Calculated properties

amorphous InGaZnO4 of low density (5.24 g/cm³), O atom (bonded to 2 Ga and 2 Zn at 1.96 to 2.07 Å), defect-free, quenched sample 6 by r²SCAN with semicore states (remark: such values missed their lab check; a learned potential made the glass) → quadrupole coupling C_Q of ¹⁷O 1.76 MHz